DFT results

r2SCAN+U+rVV10 gives V₆O₁₃ [C2/m] a bulk modulus of 184 GPa. r2SCAN predicts that ReGa2 [P6222] (no spin) has a bulk modulus of 197 GPa. r2SCAN gives LuScO₃ [P6₃cm] a bulk modulus of 168 GPa. r2SCAN predicts that Pt₃₁MoS₃₂ [Imm2] has a bulk modulus of 140 GPa.